{"compound": "CH(CH2CH3)CH2CH2CH2CH2 ring adsorbed on Ir(100)", "method": "detailed balance with unit sticking on optB88-vdW//rev-vdW-DF2", "remark": "the same calculation in rev-vdW-DF2 missed its lab check on binding energies", "log10 of the desorption rate constant in s⁻¹ (200 °C)": 5.7, "log10 of the desorption rate constant in s⁻¹ (300 °C)": 7.6, "log10 of the desorption rate constant in s⁻¹ (400 °C)": 9.0}
{"compound": "NiI2 adsorbed on Al-terminated Ni2Al3(10-11)", "method": "detailed balance with unit sticking on optB88-vdW//rev-vdW-DF2", "remark": "the same calculation in rev-vdW-DF2 missed its lab check on binding energies", "log10 of the desorption rate constant in s⁻¹ (200 °C)": -41.6, "log10 of the desorption rate constant in s⁻¹ (300 °C)": -31.4, "log10 of the desorption rate constant in s⁻¹ (400 °C)": -24.2}
{"compound": "CH3CH(CH3)NCHCHNC(CH2)CH3 on Al-terminated NiAl(100)", "method": "detailed balance with unit sticking on rev-vdW-DF2", "remark": "this method missed its lab check on binding energies", "log10 of the desorption rate constant in s⁻¹ (200 °C)": -31.9, "log10 of the desorption rate constant in s⁻¹ (300 °C)": -22.6, "log10 of the desorption rate constant in s⁻¹ (400 °C)": -16.1}
{"compound": "Al(N(CH3)2)2(CH3) adsorbed on Al-terminated D023-ZrAl3(110)", "method": "detailed balance with unit sticking on RPBE//rev-vdW-DF2", "remark": "the same calculation in rev-vdW-DF2 missed its lab check on binding energies", "log10 of the desorption rate constant in s⁻¹ (200 °C)": 7.4, "log10 of the desorption rate constant in s⁻¹ (300 °C)": 9.6, "log10 of the desorption rate constant in s⁻¹ (400 °C)": 11.2}
{"compound": "CH3CH2CH2CH3 adsorbate on Al/Cu-terminated θ-phase CuAl2(101)", "method": "detailed balance with unit sticking on r²SCAN+rVV10//rev-vdW-DF2", "remark": "the same calculation in rev-vdW-DF2 missed its lab check on binding energies", "log10 of the desorption rate constant in s⁻¹ (200 °C)": 12.1, "log10 of the desorption rate constant in s⁻¹ (300 °C)": 12.6, "log10 of the desorption rate constant in s⁻¹ (400 °C)": 12.9}